Computed values

## La3BiO7 [Cmcm]
G0W0@r²SCAN (with r²SCAN's spin-orbit coupling added) results
computed lowest direct energy gap at the G0W0 level including spin–orbit interaction: 3.37 eV
computed E_g,dir − E_g (G0W0+SOC): 0.28 eV

## Ga2TeSe2 [Cc]
G0W0@r²SCAN (with r²SCAN's spin-orbit coupling added) results
computed lowest direct energy gap at the G0W0 level including spin–orbit interaction: 1.53 eV
computed E_g,dir − E_g (G0W0+SOC): 0.00 eV

## Ag2GaAlTe4 [I-4]
G0W0@r²SCAN (with r²SCAN's spin-orbit coupling added) results
computed lowest direct energy gap at the G0W0 level including spin–orbit interaction: 1.61 eV
computed E_g,dir − E_g (G0W0+SOC): 0.00 eV

## InGaAsP [R3m]
G0W0@r²SCAN (with r²SCAN's spin-orbit coupling added) results
computed lowest direct energy gap at the G0W0 level including spin–orbit interaction: 0.68 eV
computed E_g,dir − E_g (G0W0+SOC): 0.00 eV

## GaAsSe3 [Cmc2_1]
G0W0@r²SCAN (with r²SCAN's spin-orbit coupling added) results
computed lowest direct energy gap at the G0W0 level including spin–orbit interaction: 1.95 eV
computed E_g,dir − E_g (G0W0+SOC): 0.36 eV

## Bi2W3O10(TeO3)2 [C2/c]
G0W0@r²SCAN (with r²SCAN's spin-orbit coupling added) results
computed lowest direct energy gap at the G0W0 level including spin–orbit interaction: 4.48 eV
computed E_g,dir − E_g (G0W0+SOC): 0.09 eV

## orthorhombic SrPbO3 [Pnma]
G0W0@r²SCAN (with r²SCAN's spin-orbit coupling added) results
computed lowest direct energy gap at the G0W0 level including spin–orbit interaction: 1.56 eV
computed E_g,dir − E_g (G0W0+SOC): 0.00 eV

## Zn2GaPN4 [I-4]
G0W0@r²SCAN (with r²SCAN's spin-orbit coupling added) results
computed lowest direct energy gap at the G0W0 level including spin–orbit interaction: 4.67 eV
computed E_g,dir − E_g (G0W0+SOC): 0.55 eV

## orthorhombic YAlO3
G0W0@r²SCAN (with r²SCAN's spin-orbit coupling added) results
computed lowest direct energy gap at the G0W0 level including spin–orbit interaction: 8.35 eV
computed E_g,dir − E_g (G0W0+SOC): 0.00 eV

## Cd2ZnTe2S [Cmc2_1]
G0W0@r²SCAN (with r²SCAN's spin-orbit coupling added) results
computed lowest direct energy gap at the G0W0 level including spin–orbit interaction: 2.02 eV
computed E_g,dir − E_g (G0W0+SOC): 0.00 eV

## Li2ZnSe2 [P3m1]
G0W0@r²SCAN (with r²SCAN's spin-orbit coupling added) results
computed lowest direct energy gap at the G0W0 level including spin–orbit interaction: 2.99 eV
computed E_g,dir − E_g (G0W0+SOC): 0.00 eV

## Cs2ZnSe2 [Ibam]
G0W0@r²SCAN (with r²SCAN's spin-orbit coupling added) results
computed lowest direct energy gap at the G0W0 level including spin–orbit interaction: 3.94 eV
computed E_g,dir − E_g (G0W0+SOC): 0.06 eV

## Sr8Sb5I [I-4]
G0W0@r²SCAN (with r²SCAN's spin-orbit coupling added) results
computed lowest direct energy gap at the G0W0 level including spin–orbit interaction: 2.05 eV
computed E_g,dir − E_g (G0W0+SOC): 0.00 eV

## HgCdTe2 [P-4m2]
G0W0@r²SCAN (with r²SCAN's spin-orbit coupling added) results
computed lowest direct energy gap at the G0W0 level including spin–orbit interaction: 0.49 eV
computed E_g,dir − E_g (G0W0+SOC): 0.00 eV

## CdZn2O3 [Cmc2_1]
G0W0@r²SCAN (with r²SCAN's spin-orbit coupling added) results
computed lowest direct energy gap at the G0W0 level including spin–orbit interaction: 1.96 eV
computed E_g,dir − E_g (G0W0+SOC): 0.00 eV

## Cs2P3 [Fmmm]
G0W0@r²SCAN (with r²SCAN's spin-orbit coupling added) results
computed lowest direct energy gap at the G0W0 level including spin–orbit interaction: 2.05 eV
computed E_g,dir − E_g (G0W0+SOC): 0.00 eV